Q: What does PBE+D3(BJ) give for Li4SnSiP4 (space group Amm2)?
A: The mean atomic volume is 17.4 Å3/atom.

Q: What does DFT-PBE give for Cs₂AgBiBr₆ (caesium silver bismuth bromide) (space group P4/mmm, #123) (P4/mmm-type order, 33% pairs of dissimilar atoms)?
A: The mean atomic volume is 39.1 Å3/atom.